Simulation summary

We ran MEAM (force field) on Pt (+3% uniaxial strain along [001], other dimensions held) and found that its elastic strain energy is 14.11 meV atom⁻¹ and its uniaxial tensile stress (negative in compression) is 9.676 GPa.